## Ni5Ge3 (space group C2/c), +1% uniaxial strain along [001]
PET-OMAD-S (machine-learned potential) results
cell volume per atom: 12.0 Å³/atom